Simulation summary

An O atom (neighbours Ga at 1.95 Å (which has 4 O), In at 2.10 Å (6 O), In at 2.12 Å (6 O); 3.27 Å from the defect) at an O vacancy (charge 0; the missing O was bonded to 1 Ga and 2 Zn; nearest metals Ga at 1.6 Å, Zn at 1.7 Å, Zn at 1.7 Å, Zn at 3.0 Å and Zn at 3.2 Å) in non-crystalline In–Ga–Zn oxide with [In]:[Ga]:[Zn] = 5:1:3 (broadening width 1 eV, energies corrected to reproduce the experimental peak in ZnO) was studied in LAK with a full core hole on r2SCAN geometries (remark: such values missed their lab check; a learned potential made the glass), where its onset of the O K-edge absorption (where the cross-section reaches 0.25 Mb) equals 531.65 eV, its centroid of the O K-edge absorption (over 528 to 548 eV) equals 538.61 eV, its peak energy of the O K-edge absorption (1st of 3 peaks) equals 533.2 eV, its peak energy of the O K-edge absorption (2nd of 3 peaks) equals 538.1 eV and its peak energy of the O K-edge absorption (3rd of 3 peaks) equals 545.5 eV.
A P atom (bonded to 3 C, and to Cu of the surface) of intact adsorbed PMe3 on bare Cu(111) surface (coverage 1.14 × 10¹⁴ cm⁻²) was studied in r2SCAN+rVV10, where its bond length P-C equals 1.83 Å, its bond length P-Cu (to the surface) equals 2.23 Å and its height above the adsorbate-free surface's top heavy atom equals 2.4 Å.
Within PBEsol + a Boltzmann size-effect model, tetragonal yttrium dicarbide (no grain boundaries, completely diffuse surface scattering, orientation average) (remark: not checked against measurements; its bulk resistivity comes from a calculation that missed its lab check) is found to have a thin-film resistivity at 295 K (5 nm thick) of 23.0 μΩ cm, a thin-film resistivity at 295 K (10 nm thick) of 18.0 μΩ cm, a thin-film resistivity at 295 K (20 nm thick) of 15.4 μΩ cm and a thin-film resistivity at 295 K (50 nm thick) of 13.9 μΩ cm.
In on Sn's site next to interstitial H in rutile SnO2 (P42/mnm) (charge 0, atom: In with 6 O at 2.09 to 2.29 Å, part of the defect) was studied in PBEsol ΔSCF on r2SCAN geometries (remark: such values missed their lab check, which had only other elements), where its core-level In 3d binding-energy shift (relative to In on Sn's site at charge -1) equals 0.61 eV.
Within r2SCAN on r2SCAN+rVV10 geometries, a surface O atom (bonded to 3 Ru, and to Al of the adsorbate; 0.1 Å above the adsorbate-free surface's top heavy atom) beside intact adsorbed AlMe3 on (2×2)-O_hcp/Ru(0001) at θ_O = 0.25 (coverage 0.99 × 10¹⁴ cm⁻²) (remark: partly dissociated, with a bond stretched by over 18%; at best metastable, as a reacted form is lower) is found to have a Bader charge of O (ground state) of -1.14 e and a Bader charge of O (with the core hole, counting its charge) of -0.80 e.
Within RPBE//rev-vdW-DF2, the reaction CCHCHCHC* → CHCHCHC* + C* on Al/Sc-terminated Al3Sc(111) (remark: not checked against measurements; an adsorbed atom has sunk below the surface) is found to have a reaction energy (each species adsorbed separately) of 0.00 eV.
the gas-phase ion-pair formation e⁻ + n-C5H12 → CH3CH2CH2CH2CH2⁺ (rearranged) + H⁻ + e⁻ (parent molecule: pentane) was studied in CCSD(T)//ωB97X-D3(BJ) (remark: not checked against measurements), where its thermochemical threshold energy at 0 K equals 10.55 eV.
Within HISS, a silicon dangling bond with three oxygen back bonds near the interface between SiO2 and Si(001) (model 4) (d_int = 3.3 Å (in a-SiO2, from interface #1)) (remark: one site in one model; its depth differs with its charge; the same calculation in HSE06 missed its lab check) is found to have an effective correlation energy U (charge 0) of 1.57 eV.
Within ωB97M-V/SMD//B3LYP-D4, the first transition state in the aqueous cleavage of the Ge-Si bond of Ge(SiH3)(OH)2-SiH3 (a cluster model of SiGe) by HF with HCl (3 further explicit waters, etchant at 1 mol/L, its parts already together, associative path; at this point: Ge-F forms and H transfer) is found to have a Ge-Si Wiberg bond order (bond to the leaving group) of 0.95, an intrinsic atomic orbital charge on the central Ge of 0.80 e, an intrinsic atomic orbital charge on the leaving Si of 0.47 e and a Ge-F Wiberg bond order (forming bond) of 0.19.
O atom adsorbed on the surface of a freestanding 1T-PtS2 monolayer was studied in HSE (remark: not checked against measurements), where its binding energy of the free neutral atom to the sheet (positive if bound) equals 3.45 eV.
Within HSE, an adatom of O on free-standing monolayer ZrNCl (β) (remark: a charge is only barely stable) is found to have a most stable charge with Fermi level in mid gap of 0.00 e, a highest stable charge of 0.00 e and a lowest stable charge of -2 e.
Within rev-vdW-DF2, the MoO2F2/Mo(110) adsorption system (remark: this method missed its lab check on binding energies) is found to have a harmonic free energy of adsorption at 10 Pa (200 °C) of -2.68 eV, a harmonic free energy of adsorption at 10 Pa (300 °C) of -2.41 eV and a harmonic free energy of adsorption at 10 Pa (400 °C) of -2.13 eV.
Within RPBE ΔSCF on r2SCAN+rVV10 geometries, a surface Ir atom (bonded to 9 Ir, and to Cl of the adsorbate; level with the adsorbate-free surface's top heavy atom; one of 3 alike) beside reacted SiHCl3 (split into Cl2Si (on Ir), H (on Ir) and Cl (on Ir)) on bare Ir(111) surface (coverage 0.98 × 10¹⁴ cm⁻²) (remark: its lab check passed, but had no case like this; other products may be lower) is found to have a core-level Ir 4f7/2 binding energy (from the Fermi level, calibrated to one measured line) of 60.46 eV and a core-level Ir 4f7/2 binding-energy shift (relative to the substrate's own line) of -0.34 eV.
A surface Al atom (bonded to 3 N, and to O of the adsorbate; 0.1 Å above the adsorbate-free surface's top heavy atom) beside reacted iPrOH (split into C3H7O (on Al) and H (on N)) on bare AlN(10-10) (coverage 1.08 per nm²) was studied in PBEsol ΔSCF on r2SCAN+rVV10 geometries (remark: its lab check passed, but had no case like this; its calibration, in a metal, may not carry over; other products may be lower), where its core-level Al 2p3/2 binding energy (from the vacuum level of the adsorbate-free surface, calibrated to one measured line) equals 77.80 eV.
Within DD-r2SCAN, Hf_Y in cubic yttrium oxide (Ia-3, No. 206) (most stable configuration of each charge state) (remark: its two charges lie on unlike sites or axes; not checked against measurements) is found to have a transition level above valence band (+1/0) of 5.95 eV, a pressure coefficient of the transition level's height above the valence band (+1/0) of 18 meV/GPa and a pressure coefficient of the transition level's depth below the conduction band (+1/0) of 11 meV/GPa.
Within HSE06 ΔSCF on r2SCAN+rVV10 geometries, an F atom (bonded to Si; F-Si 1.65 Å; one of 2 alike) of intact adsorbed SiF4 on (0001) face of beta-Si3N4 bearing 6.0 NH2 and 6.0 NH species per square nanometre (coverage 0.67 × 10¹⁴ cm⁻²) (remark: not checked against measurements) is found to have a core-level F 1s binding-energy shift (relative to F bonded to Si in gaseous SiF4) of -5.12 eV.